Computed values

Calculations on the (010) surface of Zr2N2O (space group C2/m) (4.3 Å film) with HSE06 hybrid DFT yield a surface energy σ of 1.16 J/m^2.

With AM05, we obtain for the point defect Mg_In^{×} in In2Mg (space group I4/mmm) (supercell of 27 atoms) a density of states N(E) averaged over approximately EF ± 0.4 eV of 0.433 states/eV per atom.

With DFT (PBEsol), we obtain for the (100) surface of ZrTiO4 (space group P-421m) (4.7 Å film) an ionization potential of 7.72 eV.

With PET-OMat-S (machine-learned potential), we obtain for the point defect Mg_Ga (site 3 of 5) in Ga5In2P3Sb4 (space group P1) (sublattice concentration 1/15) an energy of substitution of 0.34 eV.

With DFT (PBEsol), we obtain for CuLi5O4 (space group C2/m) a CBM effective mass of 1.14 m₀.

Calculations on the point defect V_Zr^{×} in Zr3ScN (space group Pm-3m) (supercell of 35 atoms) with MS-PBEl yield a density of states N(E) averaged over approximately EF ± 0.4 eV of 0.909 states/eV per atom.

With MS-PBEl, we obtain for ZnNi2V (space group Cmmm) a mean atomic volume of 11.6 Å³ per atom.

With HSEsol, we obtain for the (100) surface of AlMo (space group P4/nmm) (4.8 Å thick) a density of states N(E) averaged over approximately EF ± 0.2 eV of 0.590 states/eV per atom.

Calculations on the (010) surface of monoclinic Bi2Rh (6.8 Å thick) with HSE06 hybrid DFT yield a calculated minimum vertical band gap of 0.343 eV.

With MVS, we obtain for Zn4Mg4S5Te3 (space group P3m1) a calculated largest gap near EF of 1.181 eV and a calculated electronic gap between occupied and empty levels of 1.181 eV.

Calculations on Mg5CaSe6 (space group C2/m) with DFT-LDA yield a CBM effective mass of 0.34 m₀.

With HSE06+D3(BJ), we obtain for a sheet of SbBO3 (space group P-1) (4-layer slab) a CBM effective mass of 1.29 m₀.

Calculations on the point defect V_Al^{×} (site 5 of 6) in Al6NiIrRu4 (space group P4mm) (supercell of 48 atoms) with r²SCAN+SOC yield a density of states N(E) averaged over approximately EF ± 0.4 eV of 0.579 states/eV per atom.

Calculations on the (010) surface of BaRuCoO5 (space group C2/c) (9.3 Å film) with r2SCAN meta-GGA (remark: doubtful) yield a net spin moment of 0.19 μB/atom.

Calculations on a (110) film of InZnSr4 (thickness of about 8 Å, with substitution of the outermost In by Cd) with DFT (PBEsol) yield a WF of 2.76 eV.

With HSE03, we obtain for the (001) surface of WTa2C3 (space group I4/mmm) (13.2 Å thick) a density of states N(E) averaged over approximately EF ± 0.2 eV of 0.345 states/eV per atom.

With r²SCAN+D3(BJ)-ATM, we obtain for the (100) surface of Na5H4F (space group C2/m) (9.7 Å thick) an ionization potential of 4.15 eV.

Calculations on PdCoO3 (space group R-3) with DFT-LDA yield a density of states N(E) averaged over approximately EF ± 0.4 eV of 0.660 states/eV per atom.

Calculations on I substituting for S (site 3 of 4) in a sheet of WReS4 (1 in 24) with HSE06 hybrid DFT (remark: doubtful: a missing or small moment may come from starting with too little spin, or none) yield a WF of 5.68 eV.

With HSE06 hybrid DFT, we obtain for the (001) surface of CsAgSe4 (space group P212121) (13.9 Å film) an ionization potential of 4.47 eV.

Calculations on the (110) surface of PdRhSc2 (space group P4/mmm) (4.5 Å thick) with r²SCAN+SOC yield a density of states N(E) averaged over approximately EF ± 0.2 eV of 0.606 states/eV per atom.

With DFT (PBEsol), we obtain for MgZnCdSe2Te (space group Cmc21) a formation energy per atom of -0.73 eV per atom.

With r2SCAN meta-GGA, we obtain for the (100) surface of Sn4PbSe5 (space group C2/m) (12.2 Å thick) (remark: doubtful: the cells may differ in a second way, such as a distortion that only some of them made, so their differences needn't come from the stated change) an electron affinity of 4.12 eV.

Calculations on a neutral Sn vacancy in Cd2SnS2Se (space group P3m1) (24-atom cell) with r2SCAN meta-GGA yield a calculated electronic gap between occupied and empty levels of 0.000 eV.

Calculations on Pt3Ru4 (space group I4/mmm) with DFT (PBEsol) yield a K0 of 315 GPa.

Calculations on PdNi3Ba2P8 (space group P-4m2) with HSE06 hybrid DFT (remark: doubtful: the cell and its end members may not have kept one structure) yield an enthalpy of mixing ΔH_mix from the I4/mmm end members BaPd2P4 and BaNi2P4 of 7.857 meV/atom.

Calculations on the (100) surface of Ni3Co (space group Imm2) (7.3 Å thick) with HSE06 hybrid DFT (remark: doubtful: the run may have ended in a false, metastable or unconverged electronic or spin state) yield a WF of 4.20 eV.

With r2SCAN meta-GGA, we obtain for the (11-20) surface of ZnAgAu2 (space group R-3m) (13.1 Å thick) a WF of 4.50 eV.

With HSE06 hybrid DFT, we obtain for the point defect Ti_Lu (7-fold site) in TaLu3O7 (space group C2221) (sublattice concentration 1/12) an energy of substitution of 1.99 eV.

Calculations on the (100) surface of BaAgSn (space group P4/nmm) (7.3 Å film) with DFT (PBEsol) yield a WF of 2.92 eV.

Calculations on Mo6BaTe8 (space group R-3) with r²SCAN-L (remark: doubtful: the average over energy may be far from the value at the Fermi level itself, and can even change the other way) yield a density of states N(E) averaged over approximately EF ± 0.4 eV of 0.339 states/eV per atom.

With HSE06 hybrid DFT, we obtain for the point defect V_Se^{×} (next to 1 Al, 1 In and 1 Zn) in AlInZn3Se6 (space group R3) (supercell of 33 atoms) a mean radial shift ⟨Δr⟩ of the defect's first neighbours (negative if inward) of -0.101 angstrom and a greatest distance moved by any host atom of 0.851 angstrom.